DFT-PBEsol predicts that EuZrO₂S (P4/mmm) (remark: doubtful) has a D(E) averaged from about 0.2 eV below to about 0.2 eV above E_F of 0.316 states/eV per atom and a spin polarisation near the Fermi level of 79.47 %.

RPBE predicts that Ni₂GaAs (Pmc2₁) (biaxial ε_∥ = -2%, (001) plane) has a D(E) averaged from about 0.2 eV below to about 0.2 eV above E_F of 0.332 states/eV per atom.

BLYP gives TaWSi₄ (C2/m) (under uniaxial strain of +3% in the [100] direction) a D(E) averaged from about 0.2 eV below to about 0.2 eV above E_F of 0.256 states/eV per atom.

DFT-PBE predicts that C49 TiSi₂ (under uniaxial strain of -3% in the [010] direction) has a D(E) averaged from about 0.2 eV below to about 0.2 eV above E_F of 0.272 states/eV per atom, a strain energy per atom of 7.973 meV per atom and a tension-positive uniaxial stress of -5.688 GPa.

DFT-PBEsol gives La2TiRuO6 (P4/mmm) (at 6 GPa) a D(E) averaged from about 0.2 eV below to about 0.2 eV above E_F of 0.287 states/eV per atom.

DFT-r2SCAN gives Rh₂NiCu (Cm) (under uniaxial strain of -1.5% in the [100] direction) a D(E) averaged from about 0.2 eV below to about 0.2 eV above E_F of 1.302 states/eV per atom and a mean magnitude of the group velocity on the Fermi surface of 2.172 10⁵ m/s.

optB88-vdW predicts that Fe₆PtNi (P4/mmm) has a D(E) averaged from about 0.2 eV below to about 0.2 eV above E_F of 0.972 states/eV per atom, a spin polarisation near the Fermi level of -60.26 % and a maximum spin magnetic moment on a single atom of 2.654 μB.

LAK predicts that Hf₃TiAl₂C₂ (P3m1) (biaxial ε_∥ = +1.5%, (101̄0) plane) has a D(E) averaged from about 0.2 eV below to about 0.2 eV above E_F of 0.294 states/eV per atom.

DFT-PBE gives LaYCo4P4 (C2/m) (+2% biaxial strain in the (001) plane) a D(E) averaged from about 0.2 eV below to about 0.2 eV above E_F of 0.471 states/eV per atom, a spin polarisation near the Fermi level of 7.04 %, a maximum spin magnetic moment on a single atom of 0.777 μB, a strain energy per atom of 9.085 meV per atom and an average in-plane stress (σ_xx + σ_yy)/2 (tensile > 0) of 4.846 GPa.

DFT-PBEsol predicts that In2NSb (R3m) has a D(E) averaged from about 0.2 eV below to about 0.2 eV above E_F of 0.358 states/eV per atom.

DFT-r2SCAN gives Ru₂NbVN₄ (Cm) a D(E) averaged from about 0.2 eV below to about 0.2 eV above E_F of 0.481 states/eV per atom.

DFT-PBEsol predicts that BiRuO₃ (Pm3̄m) has a D(E) averaged from about 0.2 eV below to about 0.2 eV above E_F of 0.736 states/eV per atom, a spin polarisation near the Fermi level of -40.38 % and a maximum spin magnetic moment on a single atom of 0.647 μB.

DFT-r2SCAN predicts that Ni (Fd-3m) has a D(E) averaged from about 0.2 eV below to about 0.2 eV above E_F of 1.174 states/eV per atom, a spin polarisation near the Fermi level of -73.59 % and a maximum spin magnetic moment on a single atom of 0.886 μB. Experimentally, Ni (fcc, Fm-3m) has an ordered moment of 0.6 μB (for Ni, 0 K, neutron diffraction).

DFT-PBE predicts that PtNi₃Ge₂Si₂ (Pm) (under uniaxial strain of -4.5% in the [001] direction) has a D(E) averaged from about 0.2 eV below to about 0.2 eV above E_F of 0.287 states/eV per atom, a strain energy per atom of 11.96 meV per atom and a tension-positive uniaxial stress of -6.002 GPa.

DFT-PBE gives NbMo (Pm3̄m) a D(E) averaged from about 0.2 eV below to about 0.2 eV above E_F of 0.593 states/eV per atom, a mean magnitude of the group velocity on the Fermi surface of 8.316 10⁵ m/s, a modulus of rigidity (Hill average) of 79.92 GPa, an isotropic Young's modulus in the Voigt–Reuss–Hill (VRH) scheme of 213.7 GPa, a Poisson's ratio (Hill) of 0.337 and a longitudinal sound velocity v_l (polycrystalline) of 5.909 km s⁻¹.

PBE+SOC gives ZrMoN₂ (P3̄m1) (+2% [11̄00] uniaxial strain, lateral dimensions fixed) a D(E) averaged from about 0.2 eV below to about 0.2 eV above E_F of 0.355 states/eV per atom and a mean magnitude of the group velocity on the Fermi surface of 3.234 10⁵ m/s.